Computed values

Calculations on AuPt₃La₂Si₄ [Amm2, no. 38] with PBEsol yield a heat of formation of -0.99 eV atom⁻¹.